| Formula | Symmetry | System | Method | Result | experimental value |
|---|---|---|---|---|---|
| TbAuIn | No. 186 | - | r2SCAN | density 11.21 g/cm³; energy above competing phases 76 meV/atom; states at Fermi level 0.60 per eV per atom | - |
| OsSeS | No. 198 | - | PBE | density 10.06 g/cm³; energy above competing phases 18 meV/atom; cohesive energy 4.95 eV/atom; states at Fermi level 0.035 per eV per atom | - |
| AgBrCl | No. 12 | - | r²SCAN+rVV10 | density 5.00 g/cm³; energy above competing phases 34 meV/atom; cohesive energy 2.41 eV/atom | - |
| BaMgS2 | No. 166 | - | r²SCAN+rVV10 | density 3.85 g/cm³; energy above competing phases 144 meV/atom; cohesive energy 4.48 eV/atom | - |
| Ho5In3 | No. 55 | - | r2SCAN | density 8.75 g/cm³; energy above competing phases 37 meV/atom; states at Fermi level 0.71 per eV per atom | - |
| Gd2CF2 | No. 164 | - | r2SCAN | density 7.84 g/cm³; energy above competing phases -71 meV/atom; cohesive energy 6.07 eV/atom | - |
| NaLiTa2O6 | No. 146 | no spin | r2SCAN | density 6.75 g/cm³; cohesive energy 6.43 eV/atom | - |
| CoGa3 | No. 62 | - | PBE | density 7.47 g/cm³; energy above competing phases 51 meV/atom; cohesive energy 3.43 eV/atom; states at Fermi level 0.47 per eV per atom | - |
| Mn5O8 | No. 166 | - | r2SCAN | density 4.97 g/cm³; energy above competing phases 9 meV/atom | Mn5O8 (phase not stated): density 4.85 g/cm³ (293 K) |
| AgFeCl5 | No. 2 | - | r²SCAN+rVV10 | density 3.08 g/cm³; energy above competing phases 27 meV/atom; cohesive energy 2.97 eV/atom | - |
| Sr2SnS4 | No. 40 | - | r2SCAN | density 3.67 g/cm³; energy above competing phases 16 meV/atom; cohesive energy 4.30 eV/atom | Sr2SnS4 (orthorhombic): density 3.66 g/cm³ (calculated from larger X-ray cell) |
| PtSc2MoO6 | No. 65 | - | r2SCAN | density 6.79 g/cm³; energy above competing phases 334 meV/atom; cohesive energy 6.10 eV/atom | - |
| KB5C | No. 129 | - | PBE | density 2.47 g/cm³; cohesive energy 5.85 eV/atom | - |
| Cs2TlAlF6 | No. 225 | - | PBE | density 5.19 g/cm³; energy above competing phases -13 meV/atom; cohesive energy 4.32 eV/atom | - |
| ThOs2SiC | No. 63 | - | r2SCAN | density 13.59 g/cm³; energy above competing phases -52 meV/atom; cohesive energy 7.48 eV/atom; states at Fermi level 0.34 per eV per atom | - |
| Sc4Sn3S12 | P2/m | - | r2SCAN | density 3.48 g/cm³; cohesive energy 4.56 eV/atom | - |
| InGeTe3 | No. 148 | - | r²SCAN+rVV10 | density 5.95 g/cm³; energy above competing phases -28 meV/atom; cohesive energy 3.11 eV/atom | - |
| LiSr2Pt | No. 225 | - | PBE | density 5.70 g/cm³; energy above competing phases 126 meV/atom; cohesive energy 2.98 eV/atom; states at Fermi level 0.76 per eV per atom | - |
| Rb3SnF5 | No. 108 | - | PBE | density 3.72 g/cm³; cohesive energy 3.78 eV/atom | - |
| β-Be(OH)2 | - | - | r²SCAN+rVV10 | density 2.00 g/cm³; energy above competing phases -8 meV/atom; cohesive energy 4.71 eV/atom | density 1.924 g/cm³, cohesive energy 517.98 kcal/mol, or 4.4924 eV per atom (single crystal, atomization enthalpy at 298.15 K) |
| ilmenite-type LiTaO3 | - | - | r2SCAN | density 7.00 g/cm³; energy above competing phases 52 meV/atom; cohesive energy 6.48 eV/atom | LiTaO3 (R3c): density 7.454 g/cm³ |
| L21 Ru2MnSi | - | - | r2SCAN | density 9.30 g/cm³; cohesive energy 5.69 eV/atom; states at Fermi level 0.49 per eV per atom | - |
| CaFe2O4 | No. 148 | - | r²SCAN+U | density 3.42 g/cm³; energy above competing phases 58 meV/atom | CaFe2O4 (Pnma): density 4.81 g/cm³ |
| Rb2CoO3 | No. 12 | - | r²SCAN+U | density 3.93 g/cm³; energy above competing phases 26 meV/atom | - |